First-principles data

Within r²SCAN, Sr4GaON3 (Pbca) is found to have a bulk modulus of 70 GPa.
In the lab, Hf3AlN (phase not stated) shows a bulk modulus of 149 GPa (ceramic). Within r²SCAN, Hf3AlN (Cmcm) is found to have a bulk modulus of 163 GPa.